First-principles data

compound; space group; theory; result; expt.
tetragonal ordered Mg0.25Cd0.5Zn0.25Te; I-4; r2SCAN+rVV10 shifted to the HSE06 gap; "refractive index at long wavelengths 2.58; electronic permittivity 6.66; refractive index at 589 nm 2.90; birefringence at long wavelengths 0.014; birefringence at 589 nm 0.017; onset of direct absorption at 1 per μm 2.17 eV"; -
monoclinic NaBrO2; P21/c; r2SCAN shifted to the HSE06 gap; "refractive index at long wavelengths 1.79; electronic permittivity 3.19; refractive index at 589 nm 1.84; birefringence at long wavelengths 0.281; birefringence at 589 nm 0.326; Abbe number 21"; -
orthorhombic Cs2USe3; Cmcm; r2SCAN+rVV10 shifted to the HSE06 gap; "refractive index at long wavelengths 2.00; electronic permittivity 3.99; refractive index at 589 nm 2.08; birefringence at long wavelengths 0.100; birefringence at 589 nm 0.133; onset of direct absorption at 1 per μm 2.80 eV"; -
monoclinic Bi2FeO(SeO3)2Cl3; P21/m; r2SCAN+U+rVV10 shifted to the HSE06 gap; "refractive index at long wavelengths 2.19; electronic permittivity 4.81; refractive index at 589 nm 2.28; birefringence at long wavelengths 0.058; birefringence at 589 nm 0.070; Abbe number 16"; -
Ca3TeO6; R-3; r2SCAN shifted to the HSE06 gap; "refractive index at long wavelengths 1.81; electronic permittivity 3.26; refractive index at 589 nm 1.83; birefringence at long wavelengths 0.011; birefringence at 589 nm 0.011; Abbe number 50"; -
tetragonal Zn2PI; I-42d; r2SCAN+rVV10 shifted to the HSE06 gap; "refractive index at long wavelengths 2.52; electronic permittivity 6.38; refractive index at 589 nm 2.70; birefringence at long wavelengths 0.021; birefringence at 589 nm 0.028; Abbe number 11"; -
RbBeF3; P212121; r2SCAN shifted to the HSE06 gap; "refractive index at long wavelengths 1.36; electronic permittivity 1.85; refractive index at 589 nm 1.37; birefringence at long wavelengths 0.002; birefringence at 589 nm 0.002; Abbe number 120"; RbBeF3 (phase not stated): refractive index 1.338 (at 589 nm)
monoclinic ScGaBr4; C2/m; r2SCAN+rVV10 shifted to the HSE06 gap; "refractive index at long wavelengths 2.14; electronic permittivity 4.60; refractive index at 589 nm 2.30; birefringence at long wavelengths 0.290; birefringence at 589 nm 0.447; onset of direct absorption at 1 per μm 2.88 eV"; -